crystal  system  theory  remark  zinc-67 quadrupolar coupling C_Q [MHz]  EFG asymmetry parameter η
a-In-Zn-O (cation ratio In:Zn = 1:2)  Zn atom (neighbours O at 1.94, 1.97 and 2.02 Å; H at 1.68 Å; nearest metal Zn at 2.94 Å; 1.68 Å from the defect) at an O vacancy holding one H (charge +1; as H on metal; the missing O was bonded to 2 In and 2 Zn; nearest metals Zn at 1.9 Å, In at 2.3 Å, Zn at 2.6 Å, In at 2.7 Å and Zn at 3.1 Å)  LAK on r2SCAN geometries  such values missed their lab check; a learned potential made the glass  -15.4  0.81